Simulation summary

Formula; Space group; Method; Hole mass (harmonic mean over directions) [m_e]
monoclinic In2Ga2SiO8; C2/m, monoclinic; PBE; 3.876